First-principles data

When Zn5S4Te (R3m) is calculated with r2SCAN, the min. optical phonon freq. at Γ (imag. as negative) is 37.89 1/cm and the lattice thermal conductivity κ⊥ (normal to c) at 300 K is 11.98 W/(m K).

We ran PBEsol on SrAg2Te2 (P-3m1) and found that its min. optical phonon freq. at Γ (imag. as negative) is 31.43 1/cm.

When β-indium(II) selenide (-1% [11-20] uniaxial strain) is calculated with LDA, the min. optical phonon freq. at Γ (imag. as negative) is 14.67 1/cm.

We ran WC on Li2RbSb (R-3m) and found that its min. optical phonon freq. at Γ (imag. as negative) is 45.41 1/cm.

We ran HSE06 on Al3AsPSb (Cm) and found that its min. optical phonon freq. at Γ (imag. as negative) is 54.66 1/cm.

When NiPt (R-3m) (+2.25% biaxial strain in the (10-10) plane) is calculated with r2SCAN, the min. optical phonon freq. at Γ (imag. as negative) is 120.4 1/cm.

When ordered Y3Al0.5Ga0.5N (Fm-3m) is calculated with r2SCAN, the min. optical phonon freq. at Γ (imag. as negative) is 46.78 1/cm.

When BaCaAg2Te2F2 (P4mm) (at 2 GPa) is calculated with PBEsol, the min. optical phonon freq. at Γ (imag. as negative) is 56.04 1/cm, the ⟨ε∞⟩ is 6.944 and the directionally averaged long-wavelength refractive index is 2.635.

When Pt2Se6Zr (P-3m1) (pressurized to 8 GPa) is calculated with GFN1-xTB (tight binding), the min. optical phonon freq. at Γ (imag. as negative) is 25.43 1/cm.

When CaLuNi2As2 (P-3m1) is calculated with PBEsol, the min. optical phonon freq. at Γ (imag. as negative) is 75.23 1/cm, the basal-plane ρe-ph at 300 K is 13.98 μΩ cm, the EPC constant λ is 0.230 and the mean free path le of conduction electrons at 300 K is 9.710 nm.

We ran PET-OMat-S (machine-learned potential) on B11 AuTi (applied [110]–[001] shear of +1.12%) and found that its min. optical phonon freq. at Γ (imag. as negative) is 94.35 1/cm.

We ran HSE06 on τ-MnAl (P4/mmm) (remark: doubtful) and found that its min. optical phonon freq. at Γ (imag. as negative) is 253.8 1/cm.

When WC-type niobium(III) nitride (P-6m2) (applied [11-20]–[1-100] shear of +4.5%) is calculated with SevenNet-l3i5 (machine-learned potential), the min. optical phonon freq. at Γ (imag. as negative) is 432.5 1/cm.

We ran r2SCAN on ordered In0.5Al0.5As0.25Sb0.75 (R3m) and found that its min. optical phonon freq. at Γ (imag. as negative) is 33.19 1/cm, its average κL at 300 K is 15.49 W/(m K), its lattice thermal conductivity κ⊥ (normal to c) at 300 K is 17.73 W/(m K), its c-axis κ_lat at 300 K is 11.03 W/(m K) and its lattice thermal conductivity (κxx + κyy + κzz)/3 at 300 K with one isotope per element is 15.63 W/(m K).

We ran HSE06 on AlO4W (Cmmm) and found that its min. optical phonon freq. at Γ (imag. as negative) is 168.1 1/cm.

When LuZr3 (P-6m2) is calculated with HSE06, the min. optical phonon freq. at Γ (imag. as negative) is 68.08 1/cm.

We ran HSE06 on ordered Cs0.5K0.5HCl2 (I422) and found that its min. optical phonon freq. at Γ (imag. as negative) is 26.21 1/cm.

When CsI3Rb2 (P-3m1) is calculated with LDA, the min. optical phonon freq. at Γ (imag. as negative) is 46.25 1/cm.

When Br4Cs3Fr (Cmmm) is calculated with HSE06, the min. optical phonon freq. at Γ (imag. as negative) is 24.52 1/cm.

We ran PBEsol on F6GeLiRb (P312) and found that its min. optical phonon freq. at Γ (imag. as negative) is 64.49 1/cm, its ⟨ε∞⟩ is 1.938, its directionally averaged long-wavelength refractive index is 1.392 and its ne − no is -0.005.

When NaPS2 (C2/c) is calculated with PBEsol (remark: doubtful), the min. optical phonon freq. at Γ (imag. as negative) is -37.46 1/cm.

We ran r2SCAN on BiSb3Sc4 (Cmmm) and found that its min. optical phonon freq. at Γ (imag. as negative) is 66.71 1/cm.

When ordered BeS0.5Se0.5 (P-4m2) is calculated with PBEsol, the min. optical phonon freq. at Γ (imag. as negative) is 179.4 1/cm, the average κL at 300 K is 86.10 W/(m K), the lattice thermal conductivity κ⊥ (normal to c) at 300 K is 95.61 W/(m K), the c-axis κ_lat at 300 K is 67.09 W/(m K) and the lattice thermal conductivity (κxx + κyy + κzz)/3 at 300 K with one isotope per element is 118.7 W/(m K).

We ran r2SCAN on MoN2 (P63/mmc) (at 5 GPa) and found that its min. optical phonon freq. at Γ (imag. as negative) is 160.2 1/cm, its average κL at 300 K is 131.3 W/(m K), its lattice thermal conductivity κ⊥ (normal to c) at 300 K is 125.3 W/(m K), its c-axis κ_lat at 300 K is 143.5 W/(m K) and its lattice thermal conductivity (κxx + κyy + κzz)/3 at 300 K with one isotope per element is 189.0 W/(m K).

We ran PBEsol on AuIn5La (P4/mmm) and found that its min. optical phonon freq. at Γ (imag. as negative) is 57.95 1/cm, its basal-plane ρe-ph at 300 K is 17.95 μΩ cm, its phonon resistivity ρph parallel to c at T = 300 K is 29.09 μΩ cm, its EPC constant λ is 0.486 and its mean free path le of conduction electrons at 300 K is 7.765 nm.

When In6Ir (P4/mmm) (+3% isotropic strain within the (110) plane) is calculated with PBEsol, the min. optical phonon freq. at Γ (imag. as negative) is 17.13 1/cm.

We ran SevenNet-l3i5 (machine-learned potential) on AgCdCuSc (F-43m) (at the lattice parameters of ScAgCuIn) and found that its min. optical phonon freq. at Γ (imag. as negative) is 78.71 1/cm.

When Au3Co (P4/mmm) is calculated with HSE12s (remark: not the ground state), the min. optical phonon freq. at Γ (imag. as negative) is 55.33 1/cm.

When chalcopyrite CuGaSe2 (I-42d) is calculated with r2SCAN, the min. optical phonon freq. at Γ (imag. as negative) is 65.49 1/cm, the average κL at 300 K is 8.327 W/(m K), the lattice thermal conductivity κ⊥ (normal to c) at 300 K is 8.158 W/(m K), the c-axis κ_lat at 300 K is 8.665 W/(m K) and the lattice thermal conductivity (κxx + κyy + κzz)/3 at 300 K with one isotope per element is 8.401 W/(m K).

When ordered In0.75Al0.25Sb0.5As0.5 (C2) (pressurized to 1.5 GPa) is calculated with PBEsol, the min. optical phonon freq. at Γ (imag. as negative) is 42.18 1/cm.

When Ag5Sn (C2) is calculated with HSE06, the min. optical phonon freq. at Γ (imag. as negative) is 59.43 1/cm.

When BiInSr (P3m1) is calculated with PBEsol, the min. optical phonon freq. at Γ (imag. as negative) is 89.66 1/cm, the average κL at 300 K is 2.264 W/(m K), the lattice thermal conductivity κ⊥ (normal to c) at 300 K is 2.433 W/(m K), the c-axis κ_lat at 300 K is 1.923 W/(m K) and the lattice thermal conductivity (κxx + κyy + κzz)/3 at 300 K with one isotope per element is 2.265 W/(m K).